Computed values

- hydrolytic cleavage of the silicon–oxygen bond of the low-k organosilicate model compound Si(CH3)(OH)2-OH by H3O⁺ in aqueous acid, associative pathway, 3 additional explicit waters, etchant concentration 1 mol/L: DLPNO-CCSD(T)/CBS//B3LYP-D4 plus ωB97M-V/SMD solvation (remark: this method missed its lab check; probably too high, as the hydronium must stay beside the bond) Gibbs energy barrier at 25 °C (largest rise from the reactants or any minimum reached first) 81.3 kJ/mol, log10 of the Eyring rate per bond in s⁻¹ (25 °C, 1 mol/L of etchant) -1.4
- HfO2 (polar orthorhombic, No. 29) doped with La and Ta on 6.25% and 6.25% of the cation sites respectively, (001) film, +2% biaxial strain, Hf28La2Ta2O64 SQS cell, homogeneous polarization switching with polar and spacer layers interchanged: r2SCAN+rVV10 (remark: this method missed its lab check; the path passes a structure below both polar states; real films switch at far lower fields) intrinsic coercive field from the path's steepest slope (forward) 28.2 MV/cm, intrinsic coercive field from the path's steepest slope (backward) 21.7 MV/cm
- gaseous SnCl(OH)3, name: chlorotrihydroxotin: binary-encounter-Bethe (BEB) theory on G0W0 levels//ωB97X-D3(BJ) (remark: not checked against measurements) total electron-impact ionization cross section at 200 eV 10.0 Å², total electron-impact ionization cross section at 500 eV 6.04 Å², total electron-impact ionization cross section at 1000 eV 3.70 Å²
- hexagonal La2O3, Ni_La defect, charge -1, spin 1, about C3v symmetry, nucleus: La with 7 O at 2.33 to 2.80 Å, 3.32 Å from the atom with the most spin, mean of 3 alike: HSE (remark: hardly checked against measurements for such a metal; the isotropic part lacks core polarization) principal ¹³⁹La hyperfine value (smallest in size) -0.75 MHz, principal ¹³⁹La hyperfine value (middle in size) -1.25 MHz, principal ¹³⁹La hyperfine value (largest in size) -1.56 MHz